Calculated properties

Ni68La26Ti6 glass (at.%) by r²SCAN (remark: a learned potential made the glass) → mass density (ρ) 7.738 g/cc, mean number of nearest neighbours 11.1, mean bond length 2.813 Å, energy of formation -0.202 eV atom⁻¹
amorphous (Ta2O5)0.626(GeO2)0.374 by r2SCAN+rVV10 (remark: a learned potential made the glass) → mass density (ρ) 6.655 g/cc, Young's modulus 86.5 GPa, average coordination number of the cations 5.28, mean bond length 1.914 Å, energy of formation -2.76 eV atom⁻¹
amorphous (Ga2O3)0.429(SnO2)0.571 by r2SCAN with HSE06's shift (remark: a learned potential made the glass) → real part of the refractive index at 633 nm 1.988
amorphous As36Ga28Se36 by r2SCAN+rVV10 (remark: a learned potential made the glass) → mass density (ρ) 4.869 g/cc, Young's modulus 39.7 GPa, mean number of nearest neighbours 3.19, mean bond length 2.461 Å, energy of formation -0.299 eV atom⁻¹
amorphous Si77Y23 oxynitride with 34% N by r2SCAN with HSE06's shift (remark: a learned potential made the glass) → calculated optical band gap (Tauc) 5.04 eV, real part of the refractive index at 633 nm 1.819
amorphous Al59Si24Li17 oxide by r2SCAN+rVV10 (remark: a learned potential made the glass) → mass density (ρ) 2.739 g/cc, Young's modulus 107 GPa, average coordination number of the cations 4.24, mean bond length 1.792 Å, energy of formation -3.05 eV atom⁻¹
amorphous (HfO2)0.796(Ta2O5)0.075(MgO)0.129 by r²SCAN (remark: a learned potential made the glass) → total dielectric constant (electronic + ionic) 18.4
amorphous (ZnO)0.578(Ga2O3)0.156(SiO2)0.197(GeO2)0.069 by r2SCAN with HSE06's shift (remark: a learned potential made the glass) → real part of the refractive index at 633 nm 1.823